First-principles data

Compound	Symmetry	Theory	Heat of formation [eV per atom]
As1 La6 Sb3 Se2	C2/m, no. 12	r2SCAN+rVV10	-1.84
Sr3Co2TaO9	C2	r2SCAN+U	-2.53
Ni8Pd6Cu intermetallic	P-1, no. 2	DFT (r2SCAN)	0.04
K4 P2 S9 V1	Pna2_1, no. 33	r2SCAN+rVV10	-1.08
In7GaBi2 intermetallic	C2/c, no. 15	r2SCAN+rVV10	0.03
V4Ir5Zn intermetallic	P4/mmm, no. 123	DFT (r2SCAN)	-0.53
HgReF6 (mercury rhenium fluoride)	P-1, no. 2	r2SCAN+rVV10	-2.02
As1 La8 Sb4 Te3	R-3m, no. 166	r2SCAN+rVV10	-1.71
Sr3CaGa2 intermetallic	Immm, no. 71	DFT (r2SCAN)	-0.25
Sm3Re2O9 (samarium rhenium oxide)	P-1, no. 2	DFT (r2SCAN)	-2.87
GdInTeSe	R3m	r2SCAN+rVV10	-1.29
La2NiCu5	Cmcm	DFT (r2SCAN)	-0.12
TiVWAl	F-43m	DFT (r2SCAN)	-0.24
CaFeV(P2O7)2	P1	r2SCAN+U	-2.51
C5H6AgN3O2	Fdd2, no. 43	r2SCAN+rVV10	-0.08
PrPdCd intermetallic	P-62m, no. 189	DFT (r2SCAN)	-0.70
Ba2RhPt4Sb3 (barium rhodium platinum antimonide)	P-4m2, no. 115	DFT (r2SCAN)	-0.72
H10 Ni1 O16 P4	P-1, no. 2	r2SCAN+U+rVV10	-1.72
LaPtAs (lanthanum platinum arsenide)	P6_3/mmc, no. 194	DFT (r2SCAN)	-1.47
KCuMnSe3 (potassium copper manganese selenide)	P2_1/m, no. 11	DFT (r2SCAN)	-0.79
C16H15Cl2NO2S	P-1, no. 2	r2SCAN+rVV10	-0.12
Ag3Zn7Ga intermetallic	P3m1, no. 156	DFT (r2SCAN)	0.06
Y5HgSe4 (yttrium mercury selenide)	I4/m, no. 87	r2SCAN+rVV10	-1.79
TiVSn4 intermetallic	I4/mcm, no. 140	DFT (r2SCAN)	-0.11